Simulation summary

At the r2SCAN level, IrZrY in P-62m shows a reflectance at a wavelength of 450 nm of 44 %, a reflectance at a wavelength of 550 nm of 42 %, a reflectance at a wavelength of 633 nm of 47 % and a reflectance at a wavelength of 650 nm of 49 %.